crystal & case & method & remark & result \\
\hline
HCOOH* dissociating to HCO* + OH* on Ir(111) carrying 1.9 preadsorbed (EtCp) per square nanometre & slab cell with a surface area of 1.61 nm² & rev-vdW-DF2 & not checked against measurements & energy of reaction with all species adsorbed separately 0.05 eV \\
adsorbate-free Si(001)-(2×1) strained biaxially by −1.5% in the surface plane & reaction Bi (adatom) + Si (top layer) → Bi (top layer) + Si (adatom) (an adatom's exchange into the top layer), in-plane supercell area 2.29 nm² & RPBE//r2SCAN+rVV10 & not checked against measurements & reaction energy, E(products) − E(reactants) 0.08 eV \\
hydroxylated α-Al₂O₃(0001) surface (15.3 bridging OH nm⁻²) & reaction O-H* + Ga2Cl6 → O-Ga2Cl5* + HCl (first ligand exchange), in-plane supercell area 1.37 nm² & HSE06-D3(BJ)//r2SCAN+rVV10 & not checked against measurements; other bonds change too & reaction energy with both reactants and products at infinite separation -1.29 eV; pre-desorption reaction energy, from separated reactants to adsorbed products -2.05 eV; desorption energy of the gaseous product 0.77 eV \\
decomposition of CH₂N* to HCN* + H* on Ru/Si-terminated RuSi(110) in the CsCl structure type, preloaded with 14.4 Si/nm² & slab cell with a surface area of 0.97 nm² & optB88-vdW//rev-vdW-DF2 & not checked against measurements; the surface itself rearranges & energy of reaction with all species adsorbed separately 0.65 eV \\
dissociation of adsorbed AlH(CH₃)₂ into adsorbed AlH(CH₃) and CH₃ on the Al/Ni-terminated NiAl(110) surface bearing 2.4 cyclopentadienyl (Cp) per nm² & slab cell with a surface area of 1.64 nm² & rev-vdW-DF2 & this method puts whole depositions too far uphill; the layer rearranges into a higher form than its reference, and a lower one may exist; the search may have missed a lower arrangement of the layer & energy of reaction with all species adsorbed separately 0.35 eV \\
the reaction HCOOH* → COOH* + H* on Rh(111) precovered with 1.9 acac per nm² & 1.57 nm² cell, acac: acetylacetonate & rev-vdW-DF2 & not checked against measurements & energy of reaction with all species adsorbed separately -0.79 eV \\
the reaction SiH3CH3* → CH3* + SiH3* on Co/Si-terminated CoSi2(110) & - & rev-vdW-DF2 & not checked against measurements & energy of reaction with all species adsorbed separately -0.80 eV \\
reaction SiO* → O* + Si* on Si-terminated Mo3Si(110) precovered with 17.7 Si per nm² & slab cell with a surface area of 1.35 nm² & r2SCAN+rVV10//rev-vdW-DF2 & not checked against measurements; the surface itself rearranges; the search may have missed a lower arrangement of the layer & energy of reaction with all species adsorbed separately -0.31 eV \\